Simulation summary

* Cu4Zn2SiGeSe6Te2 (Pm), +3.6% shear strain between [010] and [100]: HSE06 calculated band-gap energy 0.88 eV
* Tl2PdF3I (Amm2): HSEsol calculated direct band gap 1.949 eV
* Gd2AgZn (P4/mmm), +2% biaxial strain in the (001) plane, other dimensions held: PBEsol calculated band-gap energy 0.00 eV
* HgInPSe (No. 160): SOGGA ΔH_f -0.19 eV/atom
* CaCdPH (No. 186): GLLB-SC electron effective mass m* 0.49 m₀
* Cd₈Se₅STe₂ (No. 22): PBEsol ΔH_f -0.40 eV/atom
* MnAlBSnO6 (R3): r2SCANh calculated band-gap energy 2.31 eV
* FeCoNi₅ (No. 160): EAM (force field) (remark: without LO-TO splitting) top zone-centre optical mode 310 cm-1
* YCuGe (No. 187): PBEsol+SOC DOS near E_F (about ±0.2 eV) 0.540 states/eV per atom
* La2Ru3CoZn4 (P-4m2): PBEsol+SOC DOS near E_F (about ±0.2 eV) 1.131 states/eV per atom, maximum site-projected spin moment 1.000 Bohr magnetons, magnitude of the largest atomic orbital magnetic moment 0.108 Bohr magnetons
* MgAgAlSe₃ (No. 8), -3% [010] uniaxial strain, lateral dimensions fixed: r2SCAN hole effective mass m_h* harmonically averaged over directions 0.922 m₀, E_strained − E_unstrained 6.119 meV atom⁻¹, stress along the uniaxial loading direction (positive for tension) -2.628 GPa
* Nb₁₀Si₇ (No. 162): r2SCAN+SOC V/N 16.0 Å3/atom